When a free-standing ZrO2 slab (parent phase: polar orthorhombic Pca21, orientation: (100), cation layers: 6) (polar axis c, unpassivated 1×2 cell, 1 Hf replacing Zr in a 51 Å² cell, dopants in the surface layer of cations) is calculated with r²SCAN on r²SCAN+rVV10 geometries (remark: the same calculation in r2SCAN+rVV10 missed its lab check; the doped film is only metastable; the doped film is only metastable with the dopants in the middle), the segregation energy from the film's middle (negative if favorable) is 0.075 eV per Hf.